Calculated properties

crystal  symmetry  theory  cell volume per atom [Å^3/atom]
Tl4MgU3Te8  R-3m  r²SCAN+rVV10  34.5
FeSbO4  I-4m2  r²SCAN+U  12.4
YMo2Ga4  I4/mmm  r2SCAN  16.8
Ca5Si2As2  Cmce  r²SCAN+rVV10  25.6
Ba7Bi2AsO2  I4/mmm  r²SCAN+rVV10  33.6
Ba7Mg  Fm-3m  r2SCAN  59.5
KCO2N3  P21/c  r2SCAN  14.7
Mg3Pt4Ge4  Immm  r2SCAN  17.3
KVNiAs2  I-4m2  r2SCAN  21.0
LaRu2PdGa4  R-3m  r2SCAN  17.5
K3H2I  P-3m1  r²SCAN+rVV10  29.2
Mg2CoRuAs2  Ibam  r2SCAN  16.1
W2CrFe3  R-3m  r2SCAN  12.6
VPd12Au3  P4/mmm  r2SCAN  15.3
HfTiAs  Pnma  r2SCAN  17.3
Ba2CuAg  Amm2  r2SCAN  34.7